Within rVV10, Sn₂Cd₃SeTe₄ (R3̄m, rhombohedral) (with the lattice vectors of Sn₂Ge₃SeTe₄) is found to have a lowest zone-center optical phonon frequency (negative if imaginary) of 23.70 1/cm.